First-principles data

## TiPtS2Se2 (P-3m1), at 1.5 gigapascals
HISS results
remark: doubtful
calculated direct band gap: 1.005 eV

## Ga5P2As2Sb (R3m), at 1.5 gigapascals
HSE06 results
calculated direct band gap: 0.594 eV

## HgGa2PbBr4 (mercury gallium lead bromide) (C2/m)
GW (G₀W₀@r2SCAN) results
calculated direct band gap: 2.925 eV

## SrO3 (Aea2)
HSE06 results
calculated direct band gap: 4.516 eV

## InAl2P2As (P3m1), in the unit cell of GaAl2P2As
HSE06 results
calculated direct band gap: 2.926 eV

## Al3AsSb2 (P3m1), -1.6% biaxial strain in the (0001) plane
HSE06 results
calculated direct band gap: 1.192 eV

## In3AlSe6 (indium aluminum selenide) (R3)
HSE06 results
calculated direct band gap: 0.691 eV

## CsH2N (Cm), (100) in-plane biaxial strain of +2%
r²SCAN results
calculated direct band gap: 2.418 eV

## K2AgSbO4 (I-4)
HSE06 results
calculated direct band gap: 2.539 eV

## RbCdTlCl6 (rubidium cadmium thallium chloride) (P312), in the unit cell of CsCdTlCl6
GW (G₀W₀@HSE06) results
calculated direct band gap: 5.321 eV

## Mg5CdZn2O8 (magnesium cadmium zinc oxide) (P4/mmm), at 5 gigapascals
DD-r2SCANH results
calculated direct band gap: 5.669 eV

## stannite-type Cu2HgGeTe4, in the unit cell of Cu2HgSiTe4
mBJ results
remark: doubtful: the gap is so narrow that the bands may be crossed or inverted
calculated direct band gap: 0.193 eV

## Ga4NAs2Sb (I-42m), at 1.5 gigapascals
TASK results
calculated direct band gap: 1.064 eV

## rutile SnO2 (P42/mnm), -1% biaxial strain in the (110) plane
RS-DDH results
calculated direct band gap: 3.491 eV
observed: unstrained SnO2 (P42/mnm): band gap = 3.6 eV (bulk)

## SrSnSO6 (P312)
PBE0-1/3 results
calculated direct band gap: 6.655 eV
Hill-averaged shear modulus GH: 58.05 GPa
polycrystalline Young's modulus (Hill): 150.4 GPa
single-crystal elastic constant C11: 287.1 GPa
single-crystal elastic constant C12: 140.7 GPa
single-crystal elastic constant C13: 55.01 GPa

## In2AlP2As (P3m1), (0001) in-plane biaxial strain of -3%
r²SCAN results
calculated direct band gap: 1.498 eV